We ran HSE06 hybrid DFT on substitutional N on the Ge/Si site at the Ti5Si3(0001)/Si0.5Ge0.5(111) interface (1.88 x 10^14 cm^-2) (remark: another sort of site lies lower; a lone dopant may differ; an idealized interface; the same calculation in r2SCAN failed its lab check) and found that its shift of the electron barrier (doped less clean) is -0.10 eV.

We ran r2SCAN meta-GGA on Si-site P at the interface of TiSi2(311) (C54 structure) with silicon (111) (0.43 x 10^14 cm^-2) (remark: an idealized interface; this method failed its lab check) and found that its shift of the electron barrier (doped less clean) is -0.01 eV.

We ran HSE06 hybrid DFT on zinc impurity on the gallium site at the Al(001)/GaAs(001) interface, arsenic-terminated (1.56 x 10^14 cm^-2) (remark: an idealized interface; the same calculation in r2SCAN failed its lab check on Si and Ge) and found that its shift of the electron barrier (doped less clean) is 0.53 eV.

When Ag(110)/GaAs(110) interface with Mg on the Ga site (0.73 x 10^14 cm^-2) is calculated with r2SCAN meta-GGA (remark: an idealized interface; this method failed its lab check on Si and Ge), the shift of the electron barrier (doped less clean) is 0.05 eV.